Calculated properties

## cubic BAs, substitutional Fe on the B site (FeB), q = +1
HSE06 results
remark: from a small supercell, whose images affect the defect strongly
Fe-As bond length (4 nearest As atoms): 2.21 Å
spring constant along the Fe–As axis for each of the 4 nearest As atoms: 13.4 eV/Å²